DFT results

U2BiCs3S9 (space group #164)
functional: r2SCAN+rVV10
nearest-neighbour bond length d(U–S): 2.48 Å
nearest-neighbour bond length d(Bi–S): 2.76 Å
nearest-neighbour bond length d(Cs–S): 3.66 Å

CaY5In4 (space group P4/mmm)
functional: DFT (r2SCAN)
nearest-neighbour bond length d(Y–In): 3.23 Å
nearest-neighbour Ca–Ca distance: 3.71 Å

SnCs2Br4Cl2 (space group #12)
functional: r2SCAN+rVV10
nearest-neighbour bond length d(Sn–Cl): 2.47 Å
nearest-neighbour bond length d(Sn–Br): 2.61 Å
nearest-neighbour bond length d(Cs–Br): 3.69 Å

CaNi2Sn3 (space group C2/m)
functional: DFT (r2SCAN)
nearest-neighbour bond length d(Ni–Sn): 2.49 Å
nearest-neighbour bond length d(Ca–Ni): 3.16 Å
nearest-neighbour bond length d(Ca–Sn): 3.20 Å